compound  space group  theory  remark  mean electron effective mass [electron masses]
triclinic AlGaHgSeTe3  P1  DFT-PBEsol  doubtful  0.12
tetragonal CaBa3Te4  P4/mmm  LDA (VWN)  doubtful  0.38
BeZnS2  Pmc21  DFT-PBEsol  doubtful  0.38
monoclinic TlKRb2I4  P2/m  DFT-r2SCAN  doubtful  0.54
Cd2Si2P3As  C2  DFT-PBEsol  -  0.33
rhombohedral Al2ScYO6  R-3  DFT-r2SCAN  -  1.93
monoclinic GaAlAg2Se2Te2  C2  DFT-PBEsol  -  0.08
monoclinic ScSb3Ga4O12  P2  DFT-PBEsol  -  0.61
trigonal Ca2BaS3  P-3m1  DFT-r2SCAN  -  0.45
monoclinic Lu2YF3Br6  C2/m  HSE06+D3(BJ)  -  0.64
hexagonal NbNaTe2  P-6m2  TASK  -  0.62
tetragonal Mg5SeTe4  I-4m2  DFT-PBEsol  -  0.19